{"compound": "NbRuN2", "space_group": "P-6, No. 174", "method": "DFT (PBEsol)", "cell length a [angstrom]": 5.113, "unit-cell edge length c [angstrom]": 5.709, "mass density [g/cm3]": 8.556, "mean NN distance [angstrom]": 2.011}
{"compound": "MgCd3Zn2S6", "space_group": "P3m1, No. 156", "method": "DFT (PBEsol)", "cell length a [angstrom]": 3.978, "unit-cell edge length c [angstrom]": 19.71, "mass density [g/cm3]": 4.209, "mean NN distance [angstrom]": 2.410}
{"compound": "S", "space_group": "P3121", "method": "DFT (PBEsol)", "remark": "doubtful", "cell length a [angstrom]": 4.416}
{"compound": "Ag6InBi", "space_group": "Pmm2, No. 25", "method": "DFT (PBE)", "cell length a [angstrom]": 4.888, "lattice constant b [angstrom]": 6.201, "unit-cell edge length c [angstrom]": 5.291, "mass density [g/cm3]": 10.05, "mean NN distance [angstrom]": 2.974}
{"compound": "15R-silicon carbide", "method": "DFT (PBE)", "cell length a [angstrom]": 3.092, "unit-cell edge length c [angstrom]": 37.95, "mass density [g/cm3]": 3.179, "mean NN distance [angstrom]": 1.893, "lab value": "a = 3.07 Å (15R, 298 K), density = 3.21 g/cm³ (15R)"}
{"compound": "Ru2Ir5Co5", "space_group": "P3m1, No. 156", "system": "-1.5% biaxial strain parallel to (0001)", "method": "DFT (PBEsol)", "cell length a [angstrom]": 2.617, "unit-cell edge length c [angstrom]": 24.97, "mass density [g/cm3]": 16.34, "mean NN distance [angstrom]": 2.524, "shortest center-to-vertex distance in the Ir coordination polyhedron [angstrom]": 2.554, "maximum distance from Ir to its first-shell neighbors [angstrom]": 2.726}
{"compound": "ScCdInO4", "space_group": "Imma, No. 74", "system": "ε_[100] = +3%, uniaxial", "method": "DFT (PBE)", "cell length a [angstrom]": 6.668, "lattice constant b [angstrom]": 6.535, "unit-cell edge length c [angstrom]": 9.084, "mass density [g/cm3]": 5.641, "mean NN distance [angstrom]": 2.173, "shortest center-to-vertex distance in the In coordination polyhedron [angstrom]": 2.211}
{"compound": "Mg3NiCr8O16", "space_group": "Cm, No. 8", "method": "PBE+U", "cell length a [angstrom]": 10.31, "lattice constant b [angstrom]": 6.032, "unit-cell edge length c [angstrom]": 10.31, "β (conventional cell) [deg]": 108.9}
{"compound": "barium yttrium tantalate (Ba2YTaO6)", "space_group": "P4/mmm, No. 123", "method": "DFT (PBEsol)", "cell length a [angstrom]": 5.959, "unit-cell edge length c [angstrom]": 4.212, "mass density [g/cm3]": 7.109, "mean NN distance [angstrom]": 2.210, "shortest center-to-vertex distance in the Y coordination polyhedron [angstrom]": 2.106, "maximum distance from Y to its first-shell neighbors [angstrom]": 2.250}
{"compound": "TaNbC2", "space_group": "P-6", "system": "at 5 GPa", "method": "DFT (PBE)", "cell length a [angstrom]": 5.261, "unit-cell edge length c [angstrom]": 6.014, "mass density [g/cm3]": 10.29, "mean NN distance [angstrom]": 2.158, "shortest center-to-vertex distance in the C coordination polyhedron [angstrom]": 2.140, "maximum distance from C to its first-shell neighbors [angstrom]": 2.204}
{"compound": "Ruddlesden–Popper Sr3V2O7", "space_group": "I4/mmm", "system": "+2% uniaxial strain along [001]", "method": "DFT (PBEsol)", "cell length a [angstrom]": 3.779, "unit-cell edge length c [angstrom]": 20.59, "mass density [g/cm3]": 5.384, "mean NN distance [angstrom]": 2.087, "shortest center-to-vertex distance in the V coordination polyhedron [angstrom]": 1.889, "maximum distance from V to its first-shell neighbors [angstrom]": 2.004, "lab value": "unstrained Sr3V2O7 (tetragonal, I4/mmm): a = 3.839, c = 20.25 Å (polycrystal, powder X-ray diffraction)"}
{"compound": "VZrS2Se2", "space_group": "P-3m1, No. 164", "method": "PBE+D3(BJ)", "cell length a [angstrom]": 3.490, "unit-cell edge length c [angstrom]": 11.37, "mass density [g/cm3]": 5.040, "mean NN distance [angstrom]": 2.529, "shortest center-to-vertex distance in the V coordination polyhedron [angstrom]": 2.410, "maximum distance from V to its first-shell neighbors [angstrom]": 2.410}